First-principles data

a (100)-oriented Be3ZnTe4 surface (P-43m) was studied in r2SCAN+rVV10, where its surface energy equals 0.76 J m⁻².
Within Meep, on r2SCAN+rVV10 with the gap of HSE06, Na3Se4 (P1) (gap: HSE06) is found to have a reticle-induced offset in best focus between two pitches of 10.6 nm and a dense-line contrast of the mask of 100 %.
Ba2MgAsP (Cmc21) was studied in r2SCAN+rVV10, where its bulk modulus equals 40 GPa.
ErHg3 (P63/mmc) was studied in r2SCAN (remark: 4f moments left out), where its magnetic moment per atom equals 0.00 μ_B/atom.
Bi3LaBa3 (R3c) (temperature: 300) was studied in Boltzmann equation in r2SCAN, where its direction-averaged lattice contribution to the thermal conductivity at 300 K from Boltzmann transport theory at the r2SCAN level equals 0.94 W m⁻¹ K⁻¹, its smallest principal value of the lattice thermal conductivity tensor at 300 K from the Boltzmann transport equation with r²SCAN equals 0.92 W m⁻¹ K⁻¹, its max/min LTC anisotropy at 300 K (DFT-r2SCAN + BTE) equals 1.08, its average phonon broadening relative to mode frequency at 300 K from the BTE with the r2SCAN functional equals 1.60 % and its wave-like tunneling fraction of the lattice thermal conductivity at 300 K from the Boltzmann transport equation with r2SCAN equals 14.26 %.
Within HSE06, CuGaGeSiAs2P2 (P1) is found to have a computed energy gap including spin-orbit interaction of 0.99 eV and an energy above the convex hull of competing phases of 14 meV atom⁻¹.
NiCoZr2GeSb (P21/m) was studied in r2SCAN, where its ΔEf equals -0.69 eV atom⁻¹.
Within r2SCAN+rVV10, InZn2PS2 (Pca21) is found to have a ΔEf of -0.73 eV atom⁻¹.
Na3BiSe3 (Pnma) was studied in r2SCAN, where its r2SCAN electronic dielectric constant equals 5.48.
Nb3Zr2C4O (R-3m) was studied in r2SCAN, where its ω_log (r2SCAN) equals 25.1 meV, its defect-free London length λL with the r2SCAN functional equals 51 nm, its clean-limit coherence length (r2SCAN) equals 24 nm, its r2SCAN superconducting gap anisotropy on the Fermi surface equals 27 % and its twice the first moment of the Eliashberg function α²F(ω) in r2SCAN equals 1282 meV².
Within HSE06+D3, MoWS4 (P-6m2) (temperature: 300) is found to have a lattice thermal cond. κ_latt ∥ c (T = 300 K, HSE06, Boltzmann eq.) of 4.19 W m⁻¹ K⁻¹.
ZnTc16Zr4Sc3 (P3m1) was studied in isotropic Eliashberg theory in r2SCAN, where its isotropic Eliashberg Tc (r2SCAN, SOC-corrected where applicable) equals 12.1 K.
Within HSE06 with spin-orbit coupling where it matters, over all directions, AlGeSi3Te (R-3m) is found to have an electron effective mass m* of 0.41 m₀.
GaCuSi2P4 (I-42m) was studied in HSE06+D3, of the electrons alone, at long wavelengths, where its birefringence Δn equals 0.089 and its refraction index equals 3.139.
Within r2SCAN+rVV10, Ga3InMg4Sb4Se4 (P3m1) is found to have a computed energy gap of 0.30 eV.
CsCl-type InLa was studied in r2SCAN+rVV10, where its magnetic moment per atom equals 0.00 μ_B/atom.
Within rev-vdW-DF2, LaBaCsTe7 (Cmcm) is found to have a magnetic moment per atom of 0.00 μ_B/atom.
Within r2SCAN0, SrPrIO6 (P-31c) is found to have a ΔEf of -1.97 eV atom⁻¹.
Within r2SCAN, a (110)-oriented La2PbO5 surface (Pnma) is found to have a surface energy of 0.80 J m⁻².
Within r2SCAN, Hg3Mg2Ca3 (P63/mcm) is found to have a ΔEf of -0.46 eV atom⁻¹.
Na2FeO4 (Cmcm) was studied in r2SCAN+U, where its density ρ equals 2.94 g/cc and its energy above the convex hull of competing phases equals 127 meV atom⁻¹.
InCu2Sc2 (P4/mbm) was studied in r2SCAN, where its density ρ equals 6.16 g/cc, its energy above the convex hull of competing phases equals -36 meV atom⁻¹, its energy of cohesion equals 4.06 eV atom⁻¹ and its electronic DOS g(EF) equals 0.62 per eV per atom.
Within r2SCAN+rVV10, Rb4Ag3O2 (P321) (remark: the magnetic order is undecided) is found to have a maximum local magnetic moment of 0.20 μ_B, a μ_0M_s of 0.00 T, a magnitude of the spin polarisation of the Fermi-level density of states of 0.00 % and a min(E_non-FM) − EFM of -3 meV per magnetic atom.
Cr2BaO4 (Pmmn) was studied in r2SCAN+U (remark: without scattering by spins), where its BTE-calculated LTC along the a axis at 600 K using r2SCAN+U equals 9.06 W m⁻¹ K⁻¹, its lattice contribution to the thermal conductivity along b at 600 K (Peierls–Boltzmann equation, r2SCAN with a Hubbard U correction) equals 3.66 W m⁻¹ K⁻¹, its κL along c at 600 K (r2SCAN+U, phonon BTE) equals 9.67 W m⁻¹ K⁻¹, its largest eigenvalue of κ_lat (r2SCAN+U, phonon BTE, T = 600 K) equals 9.67 W m⁻¹ K⁻¹ and its κl,avg (600 K, isotopically pure, BTE, r²SCAN+U) equals 7.58 W m⁻¹ K⁻¹.
sulvanite-type TaCu3Se4 (P-43m) (temperature: 900, bands: hse06, carriers: electrons, doping: 19) was studied in r2SCAN's bands fitted to HSE06's (with spin-orbit coupling), where its HSE06+SOC band gap of the bands used equals 2.49 eV.
Within r2SCAN+rVV10, TaSc2Li5Sb16O32 (C222) is found to have a density ρ of 5.45 g/cc, an energy above the convex hull of competing phases of 25 meV atom⁻¹ and an energy of cohesion of 4.75 eV atom⁻¹.
a (010)-oriented Pd3Ca6SrO12 surface (P2/c) was studied in r2SCAN, where its surface energy equals 1.06 J m⁻².
OsAc3 (R-3c) was studied in isotropic Eliashberg theory in r2SCAN, where its r2SCAN-based critical temperature within the isotropic Migdal–Eliashberg formalism equals 0.0 K.
Within r2SCAN+U, FeCoAg2O4 (R-3m) is found to have a density ρ of 7.03 g/cc and an energy above the convex hull of competing phases of 20 meV atom⁻¹.
Within PBEsol, a (100)-oriented Zn(OH)2·H2O surface (P1) is found to have a surface energy of 0.30 J m⁻².
Zr3TiNb4O12N4 (P1) was studied in HSE06, where its computed energy gap equals 3.00 eV.
Within HSE06, Ti3Pb4GeO12 (I4mm) is found to have a computed energy gap of 3.23 eV.